Within HSE, V_O with 2 added H near the a-HfO2/a-InGaZn4O7 interface (0.9 Å into the amorphous InGaZn4O7 from interface 2) (remark: one site in one model) is found to have a total spin moment in charge state +1 of 1 μB and a maximum Hirshfeld spin moment on a single atom (In), charge state +1 of 0.26 μB. CH3CH2CH3_ads on copper (111) was studied in detailed balance with unit sticking on rev-vdW-DF2 (remark: this method missed its lab check on binding energies), where its log10 of the thermal desorption rate constant k_des in s⁻¹ at 200 °C equals 12.1, its log10 of the thermal desorption rate constant k_des in s⁻¹ at 300 °C equals 12.5 and its log10 of the thermal desorption rate constant k_des in s⁻¹ at 400 °C equals 12.7. gaseous Y(EtCp)⁻ (doublet, anion of: (ethylcyclopentadienyl)yttrium) was studied in ωB97X-D3(BJ), where its Hirshfeld atomic charge of Y equals -0.44 e, its Hirshfeld fragment charge q(EtCp) equals -0.56 e, its Hirshfeld ρs(Y) equals 0.74 and its Hirshfeld spin population on the ethylcyclopentadienyl ligand equals 0.26. Ga on Sn's site next to Sb on Sn's site in rutile SnO2 (P42/mnm) (charge 0, atom: Ga with 6 O at 1.99 to 2.08 Å, part of the defect) was studied in PBEsol ΔSCF on r2SCAN geometries (remark: such values missed their lab check, which had only other elements), where its Ga 2p binding energy minus that of gallium substituting for tin in charge state -1 equals 0.51 eV. Within r²SCAN, Zr substituting for Al (Zr_Al) in corundum (alumina) (in its lowest form at each charge) (remark: not checked against measurements) is found to have a trap level Et − Ev (+1/0) of 5.41 eV, a pressure coefficient of ε(+1/0) − EV of 10 meV/GPa and a rate of change with pressure of EC − ET for the (+1/0) level of 40 meV/GPa. Within r²SCAN, an O atom (bonded to 3 In and 1 Zn; 3.16 Å from the defect) at an O vacancy holding one H (charge +1; as H on metal; the missing O was bonded to 1 In and 2 Zn; nearest metals Zn at 2.0 Å, Zn at 2.2 Å, In at 2.5 Å, Zn at 3.0 Å and In at 3.1 Å) in a-In–Ga–Zn–O with cation ratio In:Ga:Zn = 2:1:3 (remark: not checked against measurements; a learned potential made the glass; without the cell's charged background, about 0.2 eV higher per unit of positive charge; with the core hole its sign may differ) is found to have an initial-state contribution to the O 1s binding energy shift from the average over O atoms in the defect-free film of -0.06 eV and a defect-induced initial-state shift in the O 1s binding energy of the same atom of 0.53 eV. aqueous [AlCl(OH)(H2O)4]⁺ (octahedral, singlet) was studied in ωB97M-V/SMD//B3LYP-D4 with no outer waters, where its Al-Cl bond order (Wiberg) equals 0.65, its Al–hydroxido Wiberg BO equals 0.59, its minimum aluminum–water Wiberg bond index equals 0.31 and its maximum aluminum–water bond order (Wiberg) equals 0.33. the N_O defect in amorphous In2O3 (at an O site originally bonded to In at 2.09 Å, In at 2.14 Å, In at 2.21 Å, In at 2.27 Å, Fermi level at the conduction band minimum, against ½N2 and ½O2) was studied in HISS (remark: a learned potential made the glass; not checked against measurements, and a related check on crystals missed; a single hole may be bound too weakly; one site in one model), where its ΔEf (charge 0) equals 5.34 eV. The reaction Li* + F* + SiBr4(g) → LiBr* + SiFBr3(g) at a top Li atom (originally bonded to 5 F) on LiF(100) (1.18 nm² cell) was studied in r2SCAN+rVV10 (remark: not checked against measurements), where its reaction energy of the ligand's uptake equals -0.22 eV. The vacancy (V_Ge) in diamond-cubic germanium (in its lowest form at each charge) was studied in HSE (remark: the spin is unsure), where its ΔV_rel (q = -2, EF = EV) equals -18.3 Å^3, its relaxation volume (charge state -2, electron reservoir at the CBM) equals -34.5 Å^3, its minimum dE_f/dε over defect orientations for biaxial tensile strain in the (001) plane, q = -2, EF at the VBM equals 66 meV/%, its largest (most positive) strain derivative of the formation energy among defect orientations, (001) biaxial tension, charge state -2, Fermi level at the valence band maximum equals 190 meV/%, its strain derivative of the defect formation energy for uniaxial stress along [110] (tensile strain positive), charge state -2, EF at the VBM, minimum over defect orientations equals 32 meV/% and its maximum strain derivative of the defect formation energy over orientations, uniaxial tension along [110], charge state -2, Fermi level at the VBM equals 93 meV/%. Within transition-state theory on r2SCAN+rVV10, the etch step (*Ge)SiF3 + *Ge-F → *Ge + *Ge + SiF4(g) (SiF4 leaving, with a neighbour's F; once the site has reacted with 2 F2; Ge in place of two of the site's Si neighbours) on Si(100)-(2×1) surface with every surface dimer terminated by one F per atom (1.18 nm² cell) (remark: this method missed its lab check on barriers) is found to have a log10 of the rate constant for crossing the barrier (in s⁻¹) at 25 °C of 2.6, a log10 of the rate constant for crossing the barrier (in s⁻¹) at 250 °C of 7.0 and a log10 of the rate constant for crossing the barrier (in s⁻¹) at 600 °C of 9.4. [SnCl3(OH)3]²⁻ + H⁺ + Cl⁻ ⇌ [SnCl4(OH)2]²⁻ + H2O in water was studied in r2SCAN-D4/SMD//B3LYP-D4 with 12 explicit outer waters (remark: not checked against measurements, and ωB97M-V/SMD's mean absolute error on binding constants is 1.8 log units), where its log10 equilibrium constant (25 °C) equals -1.1. Within ωB97M-V/SMD//B3LYP-D4, the first intermediate in the aqueous cleavage of the Zr-O bond of Zr(OH)3-OSi(OH)3 (a cluster model of a silicate of Zr) by HF (3 further explicit waters, etchant at 1 mol/L, a path on which the metal first binds the new group; at this point: with the bond whole and a new group other than water on the metal) is found to have a Zr(central)–O(leaving) Wiberg index of 0.70, an IAO atomic charge at the Zr centre of 1.77 e, an intrinsic atomic orbital (IAO) charge of the departing oxygen of -0.98 e and a Wiberg bond index of the newly formed Zr–F bond of 0.63. Within r2SCAN+rVV10, a freestanding (211)-oriented antipolar Pbca HfO2 thin film with a thickness of 5 cation layers (indexed on a 10.0 × 5.2 × 5.0 Å cell, with 4 H2O taken up on each face per 89 Å² cell) (remark: not checked against measurements) is found to have a surface stress along the 7.25 Å cell edge (tensile positive) of 2.05 N/m, a surface stress ⊥ 7.25 Å cell edge (+ tensile, − compressive) of 2.42 N/m and a surface shear stress magnitude along the 7.25 Å cell vector of 0.20 N/m. CH3OH(ads) → CH3(ads) + OH(ads) on IrSi(011) with Si termination, axes b < a < c was studied in optB88-vdW//rev-vdW-DF2 (remark: not checked against measurements), where its reaction energy at infinite separation of the adsorbed species equals -1.74 eV. one Y atom on free-standing monolayer h-BN with a 21.8° tilt boundary of pentagons and heptagons, with B-B bonds was studied in r2SCAN+rVV10 (remark: this method missed its lab check), where its maximum binding energy over all sites, relative to the free atom (positive = bound) equals 1.92 eV, its ΔETS for atom permeation, referenced to the gas-phase atom equals 2.52 eV, its E_f at the lowest-energy site (μ_Y = bulk Y) equals 2.41 eV, its transition-state energy for passing through the sheet, relative to bulk Y equals 6.86 eV, its energy of the most strongly bound site measured from the adatom state on the pristine sheet equals -1.31 eV and its energy relative to an adatom on the pristine sheet at the transition state for passing through equals 3.14 eV. Within HSE06 on r2SCAN geometries, an O atom (bonded to 2 In and 1 Ga; 2.81 Å from the defect) at an O vacancy (charge +2; the missing O was bonded to 1 In and 2 Ga; nearest metals Ga at 1.9 Å, Ga at 2.0 Å, In at 2.4 Å, Ga at 3.3 Å and Ga at 3.5 Å) in amorphous InGaZnO4 with a low mass density of 4.75 g cm⁻³ (remark: such values missed their lab check; a learned potential made the glass) is found to have a nuclear quadrupole coupling constant C_Q of ¹⁷O of 5.62 MHz. Within r²SCAN, wurtzite GaN with Mg on 16.7% of the cation sites and Ti on 16.7% of the cation sites (stress-free, one quasi-random Ga32Mg8Ti8N48 cell) (remark: not checked against measurements) is found to have an a lattice parameter of 3.235 Å and a lattice constant c of 5.188 Å. gaseous IrCp(chd) (name: (1,3-cyclohexadiene)(cyclopentadienyl)iridium) was studied in r2SCAN-D4//ωB97X-D3(BJ) (remark: not checked against measurements), where its first vertical ionization energy equals 7.08 eV and its adiabatic ionization energy equals 6.64 eV. Within r2SCAN on r2SCAN+rVV10 geometries, intact adsorbed HCOOH on amorphous Si3N4 bearing 4.3 NH2 groups and 4.3 NH groups per square nanometer (coverage 0.86 per nm²) (remark: one small patch, and a learned potential made the glass; the surface is metastable, as it has a lower form) is found to have an adsorption-induced vacuum level shift ΔE_vac (relative to the surface without adsorbate) of 0.56 eV. An H atom (of a hydroxyl; nearest O at 0.980 and 1.88 Å; its O has Ga at 2.06 Å (which has 5 O), In at 2.25 Å (5 O)) at interstitial H (charge -1; as a hydroxyl; nearest metals Ga at 2.5 Å, In at 2.6 Å, Ga at 2.8 Å, In at 3.2 Å and In at 3.3 Å) in amorphous oxide of In and Ga in the atomic ratio 1:1 was studied in HSE06 on r2SCAN geometries (remark: such values missed their lab check, which had only other elements; a learned potential made the glass; metals trap two of the electrons, and in HSE06 such forms are almost never as stable as charge +1), where its ²H C_Q equals 0.252 MHz and its quadrupolar asymmetry equals 0.04. Within transition-state theory with Eckart tunneling on r2SCAN-D4//ωB97X-D3(BJ), gas-phase ligand exchange between MoCl5 and SiH(CH3)3 to form MoHCl4 and SiCl(CH3)3 (remark: not checked against measurements) is found to have a log10 of the high-pressure-limit rate constant (cm³ molecule⁻¹ s⁻¹) at 100 °C of -18.2, a log10 of the high-pressure-limit rate constant (cm³ molecule⁻¹ s⁻¹) at 200 °C of -17.6, a log10 of the high-pressure-limit rate constant (cm³ molecule⁻¹ s⁻¹) at 300 °C of -17.1 and a log10 of the high-pressure-limit rate constant (cm³ molecule⁻¹ s⁻¹) at 400 °C of -16.8. Within PBE0-D3(BJ), gaseous W(iPr)F5 is found to have a dipole moment of the molecule, μ of 3.04 D, an E(HOMO) of -8.58 eV, a calculated H-L gap of 4.87 eV, a ZPVE of 277.6 kJ mol⁻¹, a standard absolute molar entropy, 298 K of 449 J/(mol K) and a calculated harmonic wavenumber of the strongest IR absorption band of 684 1/cm. tetragonal ScNi4As2 (P42/mnm, tetragonal) (r2SCAN structure) was studied in r2SCAN+SOC + Boltzmann transport with a constant mean free path (remark: the same calculation in r2SCAN missed its lab check; the mean Hall coefficient's sign depends on the scattering that is assumed; so anisotropic that a polycrystal's value can lie far from the mean), where its ordinary RH (B ∥ a, B → 0, 295 K) equals -2.81 ×10⁻¹⁰ m³/C, its initial slope dρ_H/dB of the ordinary Hall resistivity at 295 K for B ∥ c (negative if electron-like) equals -2.26 ×10⁻¹⁰ m³/C and its orientation-averaged normal Hall coefficient at 295 K (low field, negative for n-type conduction) equals -2.63 ×10⁻¹⁰ m³/C.